DFT results

With r2SCAN+rVV10, we obtain for Na4CaP2 in R-3m, no. 166 a calculated Kane energy EP of the lowest direct interband transition of 3.20 eV and a calculated absorption onset relative to the band gap of 0.13 eV.